* wurtzite CoO(0001) with 5.7 bridging OH per nm² (a model of cobalt's native oxide), carrying the product of MoOF4 → MoOF3* + F*, H2 adsorbed, 1.40 nm² cell: r²SCAN+rVV10 (remark: the precursor's own reaction is doubtful) minimum H(molecule)–F(surface) distance 2.37 Å, adsorbate net charge from Bader analysis 0.00 e
* amorphous HfO2 with 6.7 F per nm², tricarbonyl(trimethylenemethane)ruthenium adsorbed on a full inhibitor layer of aniline (bound by aniline → aniline*; 3.3 per nm²), 1.19 nm² cell: r²SCAN+rVV10 (remark: one patch of a glass that a learned potential made; the slab has a lower form) minimum H(molecule)–F(surface) distance 2.36 Å, height of the precursor Ru atom above the topmost heavy atom of the undisturbed layer 2.0 Å, adsorbate net charge from Bader analysis -0.01 e